r²SCAN+rVV10 gives P6/mmm ThNi2(10-11) on Cmcm InI(111) a smallest cross-interface atomic separation of 2.54 Å and an interfacial dipole shift of -0.78 eV.
r²SCAN+rVV10 with HSE06 band edges gives a film of AlP (110) on SnO2 (110) a hole barrier from the film into the substrate of 1.91 eV and an electron barrier from the substrate into the film of 1.32 eV.
r²SCAN+rVV10 predicts that R32 Ni3Se2(10-11) on P63/mmc C(0001) has a work of separation of 0.36 J/m2, a smallest cross-interface atomic separation of 3.42 Å and a work function of the film minus that of the substrate of 0.35 eV.
HSE06 + SOC gives the Ga0.75Al0.25N/Ga0.8125In0.1875N heterojunction, pseudomorphic on GaN(0001) an electron barrier from the first layer into the second layer of -0.814 eV, a calculated bandgap of the first layer of 3.683 eV and a calculated bandgap of the second layer of 2.385 eV.
r²SCAN+rVV10 with HSE06 band edges predicts that a film of cubic SrZrO3 (100) on ZnGa2O4 (100) has a hole barrier from the film into the substrate of 1.64 eV and an electron barrier from the substrate into the film of 2.07 eV.
HSE06 + SOC predicts that GaAs0.25Sb0.75/In0.125Al0.875Sb on InAs(110) has an electron barrier from the first layer into the second layer of 0.655 eV, a hole barrier from the first layer into the second layer of 0.195 eV, a calculated bandgap of the first layer of 0.314 eV and a calculated bandgap of the second layer of 1.164 eV.
r2SCAN meta-GGA gives ZrOs2 on AlN(10-10) an interfacial energy of 2.04 J/m2.
r²SCAN+rVV10 gives P-3m1 CaCd2Sb2(10-11) on F-43m AlSb(110) a work of separation of 0.43 J/m2, a smallest cross-interface atomic separation of 2.58 Å and an interfacial dipole shift of -0.85 eV.